Computed values

compound; symmetry; case; method; energy difference ΔE with respect to the unstrained lattice [meV per atom]; axial stress under uniaxial loading (tensile positive) [GPa]
C₁₁H₁₃ClN₂O; P-1; +1.5% [100] uniaxial strain; rVV10; 0.078; 0.184